First-principles data

Formula & Symmetry & System & Method & Result \\
\hline
V₂SSeTe₂ & R3m & - & HSE06 & density of states within about 0.2 eV of the Fermi level 0.194 states/eV per atom; spin polarisation near the Fermi level 19.28 %; largest spin moment on one atom 1.531 μB \\
WRu₃Si₄ & R3 & - & r2SCAN & density of states within about 0.2 eV of the Fermi level 0.532 states/eV per atom \\
Co2AgAl3 & P4/mmm & - & LDA & density of states within about 0.2 eV of the Fermi level 0.498 states/eV per atom \\
MAX-phase Mo₂GaC & - & +2% [1-100] uniaxial strain & PBEsol & density of states within about 0.2 eV of the Fermi level 0.570 states/eV per atom; energy relative to the unstrained cell 3.499 meV/atom; uniaxial stress, positive in tension 4.272 GPa \\
Ti2TaVC4 & R-3m & - & LDA & density of states within about 0.2 eV of the Fermi level 0.344 states/eV per atom \\
BaSrMg & Imma & - & LAK & density of states within about 0.2 eV of the Fermi level 1.253 states/eV per atom \\
HfAlC2 & P4/mmm & -2.4% uniaxial strain along [001] & r2SCAN & density of states within about 0.2 eV of the Fermi level 0.576 states/eV per atom; mean Fermi velocity 4.648 10⁵ m/s; energy relative to the unstrained cell 6.347 meV/atom; uniaxial stress, positive in tension -7.687 GPa \\
Pt₂CuGa₂ & P-3m1 & - & rev-vdW-DF2 & density of states within about 0.2 eV of the Fermi level 0.373 states/eV per atom \\
WIr & P4/mmm & - & r2SCAN+rVV10 & density of states within about 0.2 eV of the Fermi level 0.393 states/eV per atom; mean Fermi velocity 8.496 10⁵ m/s; Drude plasma energy (mean over directions) 7.431 eV; Drude plasma energy (in the basal plane) 7.709 eV; Drude plasma energy (along c) 6.839 eV; resistivity times mean free path, ρλ (mean over directions) 8.224 10⁻¹⁶ Ω m² \\
AgZnSn & P6₃mc & - & HSE06 & density of states within about 0.2 eV of the Fermi level 0.404 states/eV per atom \\
ZrMoS₄ & Pm & -1.5% equibiaxial strain in (001) & r2SCAN & density of states within about 0.2 eV of the Fermi level 0.549 states/eV per atom \\
1T-HfTe2 & P-3m1 & at 0.5 GPa & LDA & density of states within about 0.2 eV of the Fermi level 0.319 states/eV per atom; mean Fermi velocity 5.695 10⁵ m/s \\